Computed values

| Crystal | Symmetry | Case | experiment | Functional | Remark | Bulk modulus [GPa] |
|---|---|---|---|---|---|---|
| MgBe₂Zn₃Se₆ | P31m | - | - | PET-OMat-S+D3(BJ) (machine-learned potential) | - | 65 |
| HfSi₃C₃Sn | Cm | - | - | PET-OMat-S (machine-learned potential) | - | 96 |
| W₃GeSi₅ | Cm | - | - | PET-OMat-S (machine-learned potential) | - | 207 |
| YSc₂In₂N₅ | Imm2 | - | - | PET-MAD-S 1.6 (machine-learned potential) | - | 185 |
| trigonal Se | P3221 | - | bulk modulus 9.1 GPa (hexagonal, 298 K) | DFT (PBEsol) | - | 29 |
| VHI | P6₃/mmc | - | - | MACE-MPA-0 (machine-learned potential) | - | 30 |
| FeCoPt₂ | Cmmm | - | - | PET-OMat-S (machine-learned potential) | - | 136 |
| MgGeN₂ | P3m1 | - | - | PET-OMat-S+D3(BJ) (machine-learned potential) | - | 133 |
| PdPtTe2Se2 | P2/m | - | - | PET-OMat-S (machine-learned potential) | - | 47 |
| In₄Se₃S | P3m1 | - | - | PET-OMat-S+D3(BJ) (machine-learned potential) | - | 28 |
| LaLuH₆ | R3̄m | - | - | PET-OMat-S (machine-learned potential) | - | 84 |
| BaAl₂HfO₆ | R3 | - | - | PET-OMat-S (machine-learned potential) | - | 141 |
| Ba2ScSbS6 | Fm-3m | - | - | PET-OMat-S (machine-learned potential) | - | 58 |
| SnPtS₄ | C2/m | - | - | optB88-vdW | - | 40 |
| Hf₂N₂S | P6₃/mmc | - | - | PET-MAD-S 1.6 (machine-learned potential) | - | 169 |
| YAl4N5 | Immm | - | - | MACE-MPA-0+D3(BJ) (machine-learned potential) | - | 225 |
| Zn5Se2Te3 | Cm | - | - | SevenNet-0 (machine-learned potential) | - | 47 |
| Co₂HfWO₈ | Amm2 | - | - | PET-OMat-S (machine-learned potential) | not the ground state | 50 |
| InGa₃Se₃S | P3m1 | - | - | PBE+D3(BJ) | - | 30 |
| In₄SbAs₃ | P4̄3m | - | - | MACE-MPA-0 (machine-learned potential) | - | 47 |
| CoPtPd₂Si₄ | Pm | - | - | PET-OMat-S (machine-learned potential) | - | 160 |
| Cr4GaInC2 | P-6m2 | - | - | PET-OMat-S (machine-learned potential) | - | 140 |
| Ga2AlAsSb2 | P3m1 | - | - | SevenNet-l3i5 (machine-learned potential) | - | 42 |
| L12 TiZn₃ | Pm3̄m | - | - | DFT (PBE) | - | 107 |
| HfSiC₂ | P6₃mc | - | - | SevenNet-0 (machine-learned potential) | - | 191 |
| RbMnSb | P4/nmm | - | - | DFT (PBEsol) | - | 21 |
| Co | Fm-3m | - | bulk modulus 187 GPa (fcc) | DFT (PBE) | - | 215 |
| SnSi₂Ge₃ | Cm | Cm order | - | GFN1-xTB (tight binding) | - | 72 |
| SnSi₅C₆ | P31m | - | - | PET-OMat-S (machine-learned potential) | - | 192 |
| CaMgSeTe | R3m | - | - | DFT (PBE) | - | 47 |
| CoNi₃Cu₈ | Pm3̄m | - | - | SevenNet-l3i5 (machine-learned potential) | - | 126 |
| CuAu-I ordered InGaAs2 | P-4m2 | - | - | MACE-MPA-0 (machine-learned potential) | - | 56 |